DFT results

| Formula | Space group | Functional | Result |
|---|---|---|---|
| NpIn2CdCl8 | P2/m, monoclinic | r2SCAN+U | electrons per atom (filled shells, Cd 4d) 10; band centre from the valence band top (filled shells, Cd 4d) -7.88 eV; electrons per atom (filled shells, In 5s) 1.9; band centre from the valence band top (filled shells, In 5s) -1.95 eV; electrons per atom (filled shells, In 5p) 0.7; electrons per atom (filled shells, Np 6d) 2.1 |
| Sr2MgIn4Ga3 | P-4m2 | DFT (r2SCAN) | electrons per atom (filled shells, Ga 4p) 2.5; band centre from the Fermi level (filled shells, Ga 4p) -3.05 eV |
| Ni9InSb2 | P4/mmm | DFT (r2SCAN) | electrons per atom (filled shells, Sb 5s) 1.6; band centre from the Fermi level (filled shells, Sb 5s) -11.03 eV; electrons per atom (filled shells, Sb 5p) 3.5; band centre from the Fermi level (filled shells, Sb 5p) -5.51 eV |
| RhPoCl | C2/m, monoclinic | r2SCAN+rVV10 | electrons per atom (filled shells, Rh 4d) 8.1; band centre from the valence band top (filled shells, Rh 4d) -1.93 eV; electrons per atom (filled shells, Po 6p) 3.8; band centre from the valence band top (filled shells, Po 6p) -3.04 eV; electrons per atom (filled shells, Cl 3p) 5.4; band centre from the valence band top (filled shells, Cl 3p) -4.26 eV |
| MnPb2TlCl8 | P2/m, monoclinic | r2SCAN+U+rVV10 | electrons per atom (filled shells, Mn 3d) 5.2; band centre from the valence band top (filled shells, Mn 3d) -3.53 eV; electrons per atom (filled shells, Cl 3p) 5.5; band centre from the valence band top (filled shells, Cl 3p) -2.81 eV |
| Sc2Sm2BaO7 | P42/mnm, tetragonal | DFT (r2SCAN) | electrons per atom (filled shells, Ba 5p) 5.9; band centre from the valence band top (filled shells, Ba 5p) -10.65 eV; electrons per atom (filled shells, Sm 5d) 1.2; band centre from the valence band top (filled shells, Sm 5d) -2.10 eV; electrons per atom (filled shells, Sc 3d) 1.2; band centre from the valence band top (filled shells, Sc 3d) -2.18 eV |
| Cd2Rb3Cl2F5 | I4/mmm, tetragonal | DFT (r2SCAN) | electrons per atom (filled shells, F 2p) 5.8; band centre from the valence band top (filled shells, F 2p) -1.95 eV |
| C10H11Cl5N2Re | P21/m, monoclinic | r2SCAN+rVV10 | electrons per atom (filled shells, N 2p) 3.2; band centre from the valence band top (filled shells, N 2p) -6.20 eV; electrons per atom (filled shells, H 1s) 0.6; band centre from the valence band top (filled shells, H 1s) -6.42 eV; electrons per atom (filled shells, Re 5d) 4.9; band centre from the valence band top (filled shells, Re 5d) -2.85 eV |
| BaBe2As2O8 | P-3m1, trigonal | DFT (r2SCAN) | electrons per atom (filled shells, O 2p) 5.0; band centre from the valence band top (filled shells, O 2p) -2.32 eV |
| Pd3AgTe6 | R3, rhombohedral | r2SCAN+rVV10 | electrons per atom (filled shells, Te 5p) 4.2; band centre from the Fermi level (filled shells, Te 5p) -3.29 eV |
| GaRu6V5 | Cmmm, orthorhombic | DFT (r2SCAN) | electrons per atom (filled shells, V 3d) 3.7; band centre from the Fermi level (filled shells, V 3d) -2.78 eV; electrons per atom (filled shells, Ru 4d) 7.3; band centre from the Fermi level (filled shells, Ru 4d) -3.44 eV; electrons per atom (filled shells, Ga 4s) 1.1; band centre from the Fermi level (filled shells, Ga 4s) -8.04 eV |
| Cd(C4H3N2Cl)2(SCN)2 | P-1, triclinic | r2SCAN+rVV10 | electrons per atom (filled shells, H 1s) 0.6; band centre from the valence band top (filled shells, H 1s) -6.21 eV; electrons per atom (filled shells, S 3p) 4.3; band centre from the valence band top (filled shells, S 3p) -1.80 eV; electrons per atom (filled shells, Cl 3p) 5.0; band centre from the valence band top (filled shells, Cl 3p) -3.34 eV |
| C6H5ClIN | P212121, orthorhombic | r2SCAN+rVV10 | electrons per atom (filled shells, C 2p) 2.7; band centre from the valence band top (filled shells, C 2p) -5.28 eV; electrons per atom (filled shells, H 1s) 0.6; band centre from the valence band top (filled shells, H 1s) -6.79 eV; electrons per atom (filled shells, N 2p) 4.1; band centre from the valence band top (filled shells, N 2p) -5.77 eV |
| GaZnAu2Mg | P3m1, trigonal | DFT (r2SCAN) | electrons per atom (filled shells, Ga 4p) 2.8; band centre from the Fermi level (filled shells, Ga 4p) -3.39 eV |
| InTa4C2S | P-6m2, hexagonal | DFT (r2SCAN) | electrons per atom (filled shells, Ta 5d) 4.0; band centre from the Fermi level (filled shells, Ta 5d) -4.04 eV; electrons per atom (filled shells, In 5s) 1.1; band centre from the Fermi level (filled shells, In 5s) -6.31 eV; electrons per atom (filled shells, In 5p) 2.2; band centre from the Fermi level (filled shells, In 5p) -3.63 eV |
| HfTl2Sb2O6 | C2/m, monoclinic | r2SCAN+rVV10 | electrons per atom (filled shells, Sb 5s) 1.3; band centre from the valence band top (filled shells, Sb 5s) -7.12 eV; electrons per atom (filled shells, Sb 5p) 1.6; band centre from the valence band top (filled shells, Sb 5p) -4.36 eV; electrons per atom (filled shells, O 2p) 5.0; band centre from the valence band top (filled shells, O 2p) -3.43 eV |
| Al2GdSi2 | P-3m1, trigonal | DFT (r2SCAN) | electrons per atom (filled shells, Gd 5d) 2.3; band centre from the Fermi level (filled shells, Gd 5d) -2.99 eV; electrons per atom (filled shells, Gd 4f) 7.1; band centre from the Fermi level (filled shells, Gd 4f) -5.80 eV; electrons per atom (filled shells, Al 3p) 1.9; band centre from the Fermi level (filled shells, Al 3p) -4.95 eV |
| AlAuSc2 | P4/mmm, tetragonal | DFT (r2SCAN) | electrons per atom (filled shells, Sc 3d) 1.9; band centre from the Fermi level (filled shells, Sc 3d) -2.17 eV; electrons per atom (filled shells, Au 5d) 9.5; band centre from the Fermi level (filled shells, Au 5d) -5.32 eV; electrons per atom (filled shells, Al 3p) 2.6; band centre from the Fermi level (filled shells, Al 3p) -2.62 eV |
| Nb2Ag2BaO7 | Imm2, orthorhombic | DFT (r2SCAN) | electrons per atom (filled shells, O 2p) 5.0; band centre from the valence band top (filled shells, O 2p) -2.60 eV |
| AlInAg2Sr | Imm2, orthorhombic | DFT (r2SCAN) | electrons per atom (filled shells, Al 3p) 2.6; band centre from the Fermi level (filled shells, Al 3p) -2.48 eV |
| ZrVAl | P4mm | DFT (r2SCAN) | electrons per atom (filled shells, Zr 4d) 3.2; band centre from the Fermi level (filled shells, Zr 4d) -1.80 eV; electrons per atom (filled shells, V 3d) 4.0; band centre from the Fermi level (filled shells, V 3d) -1.35 eV; electrons per atom (filled shells, Al 3p) 2.3; band centre from the Fermi level (filled shells, Al 3p) -2.72 eV |
| Zn3Pt | Pmmn, orthorhombic | DFT (r2SCAN) | electrons per atom (filled shells, Pt 5d) 9.4; band centre from the Fermi level (filled shells, Pt 5d) -3.77 eV; electrons per atom (filled shells, Zn 3d) 10; band centre from the Fermi level (filled shells, Zn 3d) -7.81 eV |
| BaZnSe2O8 | R-3, rhombohedral | DFT (r2SCAN) | electrons per atom (filled shells, Ba 5p) 6.0; band centre from the valence band top (filled shells, Ba 5p) -10.25 eV; electrons per atom (filled shells, Zn 3d) 9.9; band centre from the valence band top (filled shells, Zn 3d) -3.45 eV; electrons per atom (filled shells, Se 4p) 1.4; band centre from the valence band top (filled shells, Se 4p) -5.23 eV |
| Os4Y5Si14 | P21/c, monoclinic | DFT (r2SCAN) | electrons per atom (filled shells, Y 4d) 2.2; band centre from the Fermi level (filled shells, Y 4d) -2.90 eV; electrons per atom (filled shells, Os 5d) 7.3; band centre from the Fermi level (filled shells, Os 5d) -3.00 eV; electrons per atom (filled shells, Si 3p) 2.8; band centre from the Fermi level (filled shells, Si 3p) -3.63 eV |
| II-FeNaP2O7 | - | r2SCAN+U | electrons per atom (filled shells, Fe 3d) 5.6; band centre from the valence band top (filled shells, Fe 3d) -5.68 eV; electrons per atom (filled shells, P 3p) 1.1; band centre from the valence band top (filled shells, P 3p) -5.25 eV; electrons per atom (filled shells, O 2p) 5.1; band centre from the valence band top (filled shells, O 2p) -2.88 eV |
| InBa2SbSe5 | Cmc21, orthorhombic | r2SCAN+rVV10 | electrons per atom (filled shells, Ba 5p) 6.0; band centre from the valence band top (filled shells, Ba 5p) -12.71 eV; electrons per atom (filled shells, In 5s) 1.0; band centre from the valence band top (filled shells, In 5s) -6.19 eV; electrons per atom (filled shells, In 5p) 1.6; electrons per atom (filled shells, Sb 5s) 1.9 |
| SnScCuTeSe2 | Cmcm, orthorhombic | DFT (r2SCAN) | electrons per atom (filled shells, Sn 5p) 1.7; electrons per atom (filled shells, Te 5s) 1.8; band centre from the valence band top (filled shells, Te 5s) -11.63 eV; electrons per atom (filled shells, Te 5p) 4.6; band centre from the valence band top (filled shells, Te 5p) -3.04 eV; electrons per atom (filled shells, Se 4p) 4.7 |
| Sn3Nb12Sb | Pmmm, orthorhombic | DFT (r2SCAN) | electrons per atom (filled shells, Nb 4d) 4.3; band centre from the Fermi level (filled shells, Nb 4d) -1.75 eV; electrons per atom (filled shells, Sn 5s) 1.2; band centre from the Fermi level (filled shells, Sn 5s) -8.28 eV; electrons per atom (filled shells, Sn 5p) 2.8; band centre from the Fermi level (filled shells, Sn 5p) -3.10 eV |
| Ir3Co | P-6m2, hexagonal | DFT (r2SCAN) | electrons per atom (filled shells, Co 3d) 7.6; band centre from the Fermi level (filled shells, Co 3d) -2.87 eV; electrons per atom (filled shells, Ir 5d) 7.9; band centre from the Fermi level (filled shells, Ir 5d) -3.94 eV |
| Bi3Rh4La2Sb | P-4m2, tetragonal | DFT (r2SCAN) | electrons per atom (filled shells, La 5d) 2.1; band centre from the Fermi level (filled shells, La 5d) -2.28 eV; electrons per atom (filled shells, La 4f) 0.2; band centre from the Fermi level (filled shells, La 4f) -1.61 eV; electrons per atom (filled shells, Rh 4d) 8.5; band centre from the Fermi level (filled shells, Rh 4d) -2.46 eV |
| Zr3PdCu2Al3 | P-62m | DFT (r2SCAN) | electrons per atom (filled shells, Al 3p) 2.5; band centre from the Fermi level (filled shells, Al 3p) -2.79 eV |
| Zn4ScY5 | Pmmm, orthorhombic | DFT (r2SCAN) | electrons per atom (filled shells, Y 4d) 2.4; band centre from the Fermi level (filled shells, Y 4d) -1.56 eV; electrons per atom (filled shells, Sc 3d) 1.7; band centre from the Fermi level (filled shells, Sc 3d) -0.79 eV; electrons per atom (filled shells, Zn 3d) 9.9; band centre from the Fermi level (filled shells, Zn 3d) -7.19 eV |